Calculated properties

PBE0-D3(BJ)/SMD//B3LYP-D4 run on aqueous-phase scission of the scandium–oxygen bond in Sc(OH)F(H₂O)-OSc(OH)₂(H₂O) (a molecular model for Sc₂O₃) by HCl, 3 additional explicit water molecules, 1 M preassociated etchant, incoming ligand binds to the metal first (remark: this method missed its lab check; the change with temperature is unreliable; the metal has fewer neighbors than in many solids, so may react far more easily than its film; the metal may hold too few waters; ωB97M-V's barriers on metals are below measured ones; forms with a further bridge, which can be much lower, were left out) finished: log₁₀(k_TST/s⁻¹) per bond (80 °C, [preassociated etchant] = 1 M) = 5.3
ωB97M-V/C-PCM//B3LYP-D4 run on Si(GeH₃)₂F-H + H2O (aqueous Si-H cleavage, SiGe cluster model), associative route in pure H₂O, 3 explicit waters in addition to the reactants (remark: this method missed its lab check; the change with temperature is unreliable) finished: log₁₀(k_TST/s⁻¹) per bond (pure H₂O, 80 °C) = -0.9, log₁₀(k_TST/s⁻¹) per bond (pure H₂O, 160 °C) = 0.2
LC-ωPBE-D3(BJ)/SMD//B3LYP-D4 run on aqueous-phase Si-N cleavage by HF + HCl in Si(OH)₃-NHSiH₃ (SiN cluster model), reactants plus 3 explicit H2O, preformed etchant complex conc. 1 M, associative mechanism (remark: this method missed its lab check; the change with temperature is unreliable; ωB97M-V's Si-N barriers are far below those from measured etch rates) finished: log₁₀(k_TST/s⁻¹) per bond (80 °C, [preassociated etchant] = 1 M) = 7.3
PBE0-D3(BJ)/SMD//B3LYP-D4 run on the aqueous cleavage of the Si-O bond of SiF3-OB(OH)3⁻ (a cluster model of borosilicate glass) by H3PO4, 3 further explicit waters, etchant at 1 mol/L, associative path (remark: this method missed its lab check; the change with temperature is unreliable) finished: base-10 logarithm of the per-bond Eyring rate in s⁻¹ at 80 °C and an etchant concentration of 1 mol L⁻¹ = 8.0, base-10 logarithm of the per-bond Eyring rate in s⁻¹ at 160 °C and an etchant concentration of 1 mol L⁻¹ = 6.7
DLPNO-CCSD(T)/CBS//B3LYP-D4 plus ωB97M-V/SMD solvation run on Si-H cleavage by HF(aq) in SiHF₂-H, 3 extra explicit H2O, [etchant] = 1 M, associative pathway (remark: this method missed its lab check; the change with temperature is unreliable) finished: base-10 logarithm of the per-bond Eyring rate in s⁻¹ at 80 °C and an etchant concentration of 1 mol L⁻¹ = 2.7
ωB97M-V/C-PCM//B3LYP-D4 run on the aqueous cleavage of the Si-N bond of SiF2-NH in the ring SiF2NH(SiH2NH)2 (a cluster model of silicon nitride) by OH⁻, 3 further explicit waters, etchant at 1 mol/L, associative path (remark: this method missed its lab check; the change with temperature is unreliable; ωB97M-V's Si-N barriers are far below those from measured etch rates) finished: base-10 logarithm of the per-bond Eyring rate in s⁻¹ at 80 °C and an etchant concentration of 1 mol L⁻¹ = 3.7
LC-ωPBE-D3(BJ)/SMD//B3LYP-D4 run on aqueous Si(GeH₃)(OH)₂-GeH₃ + OH⁻ reaction (Si–Ge cleavage, SiGe cluster model), 3 extra explicit H2O, [etchant] = 1 M, associative pathway (remark: this method missed its lab check; the change with temperature is unreliable; ωB97M-V's barriers for Ge and SiGe are far above those from measured etch rates) finished: base-10 logarithm of the per-bond Eyring rate in s⁻¹ at 80 °C and an etchant concentration of 1 mol L⁻¹ = 3.9
ωB97M-V/C-PCM//B3LYP-D4 run on acid hydrolysis of the W–O bond in the WO₃ cluster model WO₂(OH)-OWO₂OH by aqueous H₃O⁺, explicit solvation by 3 extra waters, 1 molar etchant, hydrolytic mechanism (remark: this method missed its lab check; the change with temperature is unreliable; probably too high, as the hydronium must stay beside the bond; the metal has fewer neighbors than in many solids, so may react far more easily than its film; the metal may hold too few waters; ωB97M-V's barriers on metals are below measured ones; forms with a further bridge, which can be much lower, were left out) finished: base-10 logarithm of the per-bond Eyring rate in s⁻¹ at 80 °C and an etchant concentration of 1 mol L⁻¹ = 2.5, base-10 logarithm of the per-bond Eyring rate in s⁻¹ at 160 °C and an etchant concentration of 1 mol L⁻¹ = 2.4